First-principles data

[r²SCAN] cubic SrTiO3 [Pm-3m], sodium on the strontium site: net atomic charge of Na from Bader analysis, defect charge state +1 = 0.89 e, net atomic charge of Na from Bader analysis, defect charge state -1 = 0.90 e
[r2SCAN+rVV10] alpha-As2Te3, sodium on the arsenic site, on the 4i site with 3 Te neighbours at a mean 2.66 Å: net atomic charge of Na from Bader analysis, defect charge state 0 = 0.84 e, net atomic charge of Na from Bader analysis, defect charge state -2 = 0.83 e
[r²SCAN] HfO2 [Pca21], interstitial Na: net atomic charge of Na from Bader analysis, defect charge state +1 = 0.81 e
[r²SCAN] rhombohedral YOF [R-3m], sodium on the yttrium site: net atomic charge of Na from Bader analysis, defect charge state 0 = 0.89 e, net atomic charge of Na from Bader analysis, defect charge state -1 = 0.89 e, net atomic charge of Na from Bader analysis, defect charge state -2 = 0.89 e
[r²SCAN] tetragonal PbTiO3, interstitial sodium atom: net atomic charge of Na from Bader analysis, defect charge state +1 = 0.83 e
[r2SCAN+rVV10] GeAsSe [Pnna], interstitial sodium atom (remark: this charge state isn't settled): net atomic charge of Na from Bader analysis, defect charge state -1 = 0.84 e
[r²SCAN] CuAu-I Ga0.5Al0.5As, interstitial sodium atom, an ordered alloy: net atomic charge of Na from Bader analysis, defect charge state +1 = 0.79 e
[r²SCAN] MgAl2O4 spinel, sodium on the magnesium site: net atomic charge of Na from Bader analysis, defect charge state -1 = 0.85 e